Calculated properties

Calculations on the complex formed by C on the As site and an As vacancy defect in zincblende GaAs (F-43m, cubic) (charge -1, spin 1/2, about C1 symmetry, nucleus: Ga with 3 As at 2.50 to 2.65 Å and 1 Ga at 2.84 Å, 3.51 Å from the atom with the most spin) with DD-PBE0 on HSE06 geometries (remark: this charge is never the stable one; the isotropic part lacks core polarization) yield an isotropic hf interaction constant a of ⁶⁹Ga of 202 MHz and a b(⁶⁹Ga) (axial hf term, A∥ = a + 2b) of 7.93 MHz.
With one-shot HSE06 on r2SCAN+rVV10 orbitals and geometries, we obtain for an unsupported (011) nanosheet comprising 12 cationic layers of orthorhombic Pca21-Hf0.5Zr0.5O2 (P_s along c, interleaved Hf and Zr atomic layers, H⁺(ads) on the negative surface and OH⁻(ads) on the positive, 1 each per 37 Å² cell) (remark: not checked against measurements; the bare film is only metastable; sensitive to the arrangement of H) a ΔIP vs. bare film (bulk VBM reference, mean of both surfaces) of 0.26 eV.
Calculations on gaseous Ru(dmbd)(CO) (name: carbonyl(2,3-dimethylbutadiene)ruthenium) with binary-encounter-Bethe (BEB) theory on Hartree-Fock orbitals with an ωB97M-V threshold (remark: not checked against measurements) yield an electron-impact total ionization cross section (TICS) at 8 eV of 0.116 Å² and an electron-impact total ionization cross section (TICS) at 10 eV of 0.784 Å².
Calculations on BP (F-43m) with Mg on 6.25% of the B sites (2.7×10²¹ cm⁻³) (periodic array of neutral dopants, at the undoped r2SCAN lattice, no spin-orbit coupling) with TASK on r2SCAN geometries (remark: the same calculation in HSE06 missed its lab check) yield a calculated ΔE_g on doping (host-like band edges) of -0.323 eV.
Calculations on the CH2CH2OH adsorbate on Rh(111) with an existing adlayer of 1.9 C5H4Me per nm² (slab area 1.57 × 10⁻¹⁴ cm² per cell) with rev-vdW-DF2 yield a net adsorbate charge (Bader partitioning of the electron density) of -0.18 e, a work function shift upon adsorption of -0.11 eV and a wavenumber of the stiffest harmonic adsorbate mode of 3453 cm⁻¹.
With r2SCAN+rVV10, we obtain for a surface Si atom (bonded to 3 Si, and to O of the adsorbate; 2.0 Å below the adsorbate-free surface's top heavy atom) beside reacted H2O2 (split into 2 × OH (on Si)) on Si(110), with one H on each top Si atom (coverage 0.80 per nm²) (remark: other products may be lower) a silicon–silicon bond length of 2.34 Å and a surface–adsorbate Si–O bond length of 1.66 Å.
With r²SCAN, we obtain for a Ga atom (neighbours O at 1.81, 1.84, 1.85 and 1.88 Å; nearest metal Ga at 2.99 Å; 2.52 Å from the defect) at interstitial H (charge +1; as a hydroxyl; nearest metals Ga at 2.3 Å, Ga at 2.5 Å, Ga at 2.7 Å, In at 2.9 Å and In at 3.1 Å) in a-In-Ga-O (cation ratio In:Ga = 1:5) (remark: not checked against measurements; a learned potential made the glass; without the cell's charged background, about 0.2 eV higher per unit of positive charge; with the core hole its sign may differ) a Ga 1s binding energy shift without final-state effects, relative to the Ga average in the defect-free film of -0.04 eV and a Ga 1s binding energy shift in the initial-state approximation, relative to the same atom without the defect of 0.47 eV.
Calculations on P on C's site next to P on Si's site in 4H-SiC (P63mc) (4H polytype, charge 0, Cs symmetry, local vibrational mode: the 3rd highest of 3, mostly of atoms other than the defect's P, in a phonon gap) with RPBE at r2SCAN's lattice (remark: its lab check passed, but had no case like this) yield a vibrational frequency in the harmonic approximation of 697 cm⁻¹.
With transition-state theory on HSE06-D3(BJ)//r2SCAN+rVV10 with a CCSD(T) cluster correction, we obtain for the reaction O-Sn(NMe2)2(OH)* + H2O → O-Sn(NMe2)(OH)2* + HNMe2 (co-reactant's ligand exchange; following O-H* + Sn(NMe2)4 → O-Sn(NMe2)3* + HNMe2 and then O-Sn(NMe2)3* + H2O → O-Sn(NMe2)2(OH)* + HNMe2; the grafted Sn is bonded to one O of the surface) on low-cristobalite SiO2(101) carrying 4.9 single (Q³) SiOH groups per 100 Å² (simulation box cross-sectional area: 1.63 nm2) (remark: r2SCAN+rVV10 missed its lab check on barriers; the products lie above the transition state) a log10 of the number of barrier crossings per second per free site from the gas at 1 Torr and 100 °C of 4.1, a log10 of the number of barrier crossings per second per free site from the gas at 1 Torr and 200 °C of 3.3, a log10 of the number of barrier crossings per second per free site from the gas at 1 Torr and 300 °C of 2.7, a log10 of the number of barrier crossings per second per free site from the gas at 1 Torr and 400 °C of 2.4, a log10(k_f/s⁻¹) at 100 °C starting from the adsorbed pre-reaction complex of 6.8 and a log10(k_f/s⁻¹) at 200 °C starting from the adsorbed pre-reaction complex of 7.9.
Calculations on a surface Mo atom (bonded to H and 10 Mo, and to Si of the adsorbate; level with the adsorbate-free surface's top heavy atom; one of 2 alike) beside reacted SiH2(NEt2)2 (split into C8H21N2Si (on Mo) and H (on Mo)) on adsorbate-free Mo(110) (surface coverage 0.65 nm⁻²) with RPBE ΔSCF on r2SCAN+rVV10 geometries (remark: its lab check passed, but had no case like this; other products may be lower) yield a Mo 3d5/2 binding energy (referenced to the Fermi level, calibrated to one measured line) of 227.58 eV and a Mo 3d5/2 chemical shift referenced to the substrate's own Mo 3d5/2 line of -0.31 eV.
With PBEsol, we obtain for Y-Nb co-doped Pbcn HfO2 (6.25 cat.% Y, 6.25 cat.% Nb) (epitaxially strained to the (001) plane of the polar phase at 0% biaxial strain, in its own lowest-energy orientation, single Hf28Y2Nb2O64 SQS) (remark: not checked against measurements) a shortest pseudocubic lattice parameter of 5.029 Å, an intermediate pseudocubic lattice parameter of 5.236 Å and a longest pseudocubic axis of 5.626 Å.
Calculations on the reaction Ge-O + HCl → Ge-Cl + H-O of one molecule with one Ge-O bond in GeO2 with an amorphous structure (one bond selected for low E_TS, r = 1.75 Å, CN(attacked Ge) = 4 O, CN(leaving O) = 2 Ge, θ(Ge–O–Ge) = 128°) with PBE0-D3(BJ) on r2SCAN+rVV10 geometries (remark: barely checked against measurements; a learned potential made the glass; other bonds change too; probably about 0.2 eV too low, to judge by coupled cluster on molecules; the highest of 2 saddles; a higher saddle may lie on the way) yield a ΔE‡ (relative to the separated gas molecule and glass) of 0.21 eV and an activation energy relative to the molecule's lowest-energy state next to the bond of 0.66 eV.
Calculations on La-doped zinc-blende Zn0.67Mg0.33O (12.5% of cation sites) with 6.25% compensating cation vacancies (zero stress, one Zn23Mg16La6O48 special quasirandom structure (SQS)) with PBEsol (remark: not checked against measurements) yield an a lattice parameter of 4.625 Å.
With transition-state theory on rev-vdW-DF2//r2SCAN+rVV10, we obtain for the reaction Sb(CH3)3(g) → Sb(CH3)2* + CH3* (dissociative adsorption; the two halves go to facing atoms of two dimer rows) at whichever two nearby dimer atoms give the lowest path (bare Ge and bare Ge) on clean Ge(001)-2x1 (slab model with a 2.56 nm² lateral cell) (remark: r2SCAN+rVV10 missed its lab check on barriers) a lg(k/s⁻¹), adsorbed state → TS, at 300 °C of 3.6, a lg(k/s⁻¹), adsorbed state → TS, at 400 °C of 4.9 and a lg(k/s⁻¹), adsorbed state → TS, at 500 °C of 5.8.
Calculations on an antiparallel bilayer of CdI2-type ZnCl2 on GaS midway between AbbA BaC and AbbA CbA stacking (bottom-up stacking notation, uppercase anions, strained into a commensurate 1×1 cell) with rev-vdW-DF2 (remark: not checked against measurements) yield an energy difference from the AbbA BaC stacking order of 10.62 meV per unit cell, a vdW gap d_vdW (atomic plane to atomic plane) of 3.219 Å and a dipole potential step (upper vacuum relative to lower vacuum) of 68.0 mV.
With r²SCAN, we obtain for an O atom (bonded to 3 In; 3.60 Å from the defect) at interstitial H (charge +1; as a hydroxyl; nearest metals In at 2.4 Å, In at 2.7 Å, In at 2.8 Å, In at 2.9 Å and In at 3.7 Å) in glassy In2O3 (remark: not checked against measurements; a learned potential made the glass; without the cell's charged background, about 0.2 eV higher per unit of positive charge; with the core hole its sign may differ) an O 1s binding energy shift without final-state effects, relative to the O average in the defect-free film of -0.21 eV and an O 1s binding energy shift in the initial-state approximation, relative to the same atom without the defect of 0.04 eV.
With r²SCAN, we obtain for the complex formed by Sc on the Al site and a N self-interstitial in wurtzite AlN (Cs-symmetric defect, net charge -3) a ⟨d(N–Al)⟩ (defect N, 3 neighbors, 72-site cell, 1 k-point) of 1.943 Å and a total spin magnetic moment of 0 Bohr magnetons.
Calculations on a Zn atom (bonded to 4 O; 3.97 Å from the defect) at an O vacancy (charge +2; the missing O was bonded to 4 Zn; nearest metals Zn at 1.9 Å, Zn at 2.0 Å, Zn at 2.2 Å, Zn at 2.5 Å and Zn at 3.4 Å) in a-InGaZnO (In:Ga:Zn = 1:1:4) with r²SCAN (remark: such values missed their lab check; a learned potential made the glass; includes a lasting rearrangement of the glass) yield a QCC C_Q for Zn-67 of 29.1 MHz and an asymmetry parameter η of the electric field gradient tensor of 0.68.
Calculations on the reaction Al-O + HCl → Al-Cl + H-O of one molecule with one Al-O bond in HfAl2O5 with an amorphous structure (typical-bond average, N = 3) with rev-vdW-DF2 on r2SCAN+rVV10 geometries (remark: the same calculation in r2SCAN+rVV10 missed its lab check on reaction energies; a learned potential made the glass; the search is unsure in glasses with a metal; many such bonds gave no path; at some sites the attacked bond doesn't fully break; at some sites it includes a lasting rearrangement of the glass) yield a net reaction energy E_rxn (reference: molecule in vacuum and empty glass matrix, negative values favorable) of 2.08 eV.
With r²SCAN, we obtain for Zn-Ti co-doped wurtzite GaN with 16.7% Zn and 16.7% Ti on the cation sites (film orientation (0001), biaxial strain -2%, one Ga32Zn8Ti8N48 SQS, switching path: uniform, via layered hexagonal) (remark: not checked against measurements) a polarization switching barrier of 507.6 meV per formula unit, a relative energy of the reversed state (initial state = 0, dopants not redistributed) of 0.1 meV per formula unit and a P_s = ΔP/2 along the c axis of 137.8 μC/cm2.
Calculations on the insertion channel of the gas-phase SiF2 + RuOF4 reaction leading to RuO(SiF3)F3 with r2SCAN-D4//ωB97X-D3(BJ) (ωB97X-V for some structures) (remark: the same calculation in ωB97M-V missed its lab check on activation energies) yield an activation enthalpy at 298 K relative to the separated reactants on the singlet surface of -15.2 kJ/mol.
With optB88-vdW//rev-vdW-DF2, we obtain for the reaction NbI5* → NbI4* + I* on Si-terminated NbSi2(10-12) precovered with 5.2 I per nm² (1.53 nm² cell) (remark: the same calculation in rev-vdW-DF2 missed its lab check on clean surfaces' barriers; only an estimate, as no saddle converged; it binds differently on the clean surface) an E_TS(covered) − E_TS(clean), both relative to the gas phase of 2.03 eV.
With r2SCAN+rVV10, we obtain for the reaction O-H* + GaMe3 → O-GaMe2* + CH4 (first ligand exchange) on hydroxylated m-HfO2(-111) (2.3 terminal OH nm⁻², 2.3 bridging OH nm⁻²) (simulation box cross-sectional area: 1.31 nm2) (remark: this method missed its lab check on barriers; other bonds change too) an E_a (from the adsorbed state) of 0.77 eV, an E_TS relative to the separated reactants of -0.59 eV, an activation barrier for the reverse reaction, starting from the adsorbed products of 0.90 eV and an overall barrier for reaction and desorption, taken as the largest uphill energy difference from any earlier to any later state of 0.77 eV.
With PBEsol, we obtain for the band of the C-H stretch of CH bonded to two C (4 modes per cell) at the reacting site after the step RuCp2 → Ru(C5H5)* + C5H5* on adsorbate-free Al(111) (computational cell 1.1 nm² in area) (remark: not checked against measurements; the product may have lower forms) a surface-normal component of the infrared intensity per cell of 0.3 km/mol.
With PBEsol, we obtain for Sb_3 on clean rutile TiO2(110) (putative global minimum, unreacted with the surface) (remark: the same calculation in r2SCAN+rVV10 missed its lab check; depends on the slab's thickness) an energy gain per atom on clustering of isolated adatoms (positive if clustering is favorable) of 1.02 eV, a ΔE for detaching one adatom to infinite separation on the surface of 1.96 eV and a cluster binding energy per atom with respect to atoms in vacuum (> 0 if bound) of 2.62 eV.
Calculations on regular silicon-oxygen bond near the interface of amorphous Al2O3 on amorphous SiO2 (0.4 Å into the amorphous Al2O3 from interface 1, total charge 0, reaction: Si-O + HF → Si-F + H-O) with HSE06 (remark: one path at one site in one model; an end point may not be fully relaxed; the path dips below its start; not checked against measurements) yield an E_TS − E_IS of 1.90 eV and an energy change of the reaction (products minus reactants) of 1.11 eV.
Calculations on an O atom (bonded to 1 In and 2 Zn at 1.86 to 2.09 Å) in a-InGaZnO (In:Ga:Zn = 2:1:3) (quenched, defect-free, sample ID 3) with r²SCAN (remark: such values missed their lab check; a learned potential made the glass) yield a ¹⁷O quadrupole coupling constant (C_Q) of 3.76 MHz and an asymmetry parameter η of the electric field gradient tensor of 0.56.
Calculations on the complex formed by Ga on the Zr site and Ti on the Zr site in m-ZrO2 (charge 0, spin 1/2, about C1 symmetry, nucleus: Ti with 7 O at 1.85 to 2.48 Å, part of the defect, 1.96 Å from the atom with the most spin) with PBEsol on HSE06 geometries (remark: not checked against measurements; a lower, rearranged state exists) yield a ⁴⁷Ti quadrupolar coupling constant of 22.9 MHz.
Calculations on a Si dangling bond (backed by three C) with added SH near the interface of nitrided SiO2 on the polar faces of 4H-SiC (depth 0.7 Å into 4H-SiC measured from interface 1, the (0001) Si face of 4H-SiC facing nitrided SiO2) with HSE06 (remark: one site in one model; its depth differs with its charge) yield a spin-only total magnetic moment of the supercell, charge state 0 of 0.00 Bohr magnetons.
Calculations on the complex formed by N on the O site and a Zn-on-Ga antisite in InGaZnO4 (P2/m, monoclinic) (cation-ordered cell, O site with 2 Ga + 2 Zn neighbours and average bond length 2.03 Å, M = 1 μB at charge -1, M = 0 μB at charge -2) with r²SCAN (remark: the pair isn't bound at some charges; such values missed their lab check) yield a relaxation energy in charge state -1, from the equilibrium geometry of charge state -2 of 0.83 eV, a HR factor, q = -1, starting at the q = -2 geometry of 37, an accepting-mode phonon energy ħΩ for charge state -1, along the -1/-2 configuration coordinate of 17 meV, a relaxation energy in charge state -2, from the equilibrium geometry of charge state -1 of 0.98 eV, a HR factor, q = -2, starting at the q = -1 geometry of 38 and an accepting-mode phonon energy ħΩ for charge state -2, along the -1/-2 configuration coordinate of 21 meV.
With PBEsol + a Boltzmann size-effect model, we obtain for TaIr (Pmma, orthorhombic) ((111) surface orientation, in-plane transport direction orthogonal to [01-1], no grain boundaries, purely diffuse surface scattering) (remark: not checked against measurements; its bulk resistivity comes from a calculation that missed its lab check; the lattice has imaginary phonons at 295 K in one or more functionals) a 295 K resistivity of a 5 nm-thick film of 55.1 μΩ·cm, a 295 K resistivity of a 10 nm-thick film of 49.6 μΩ·cm and a 295 K resistivity of a 20 nm-thick film of 46.9 μΩ·cm.
With r²SCAN, we obtain for diffusion of the interstitial B along the Σ5 (210)[001] symmetric tilt grain boundary in fluorite NiSi2 (remark: not checked against measurements; a path might leave an antisite behind) a migration barrier along [001] of 1.85 eV and a migration barrier along [1-20] of 1.85 eV.